Simulation summary

ScCoRuSi (F-43m) / DFT (r2SCAN) / ρ_calc 7.37 g cm⁻³ / energy relative to the most stable decomposition products 99 meV per atom / cohesion energy 5.56 eV per atom / total density of states (TDOS) at EF 0.06 per eV per atom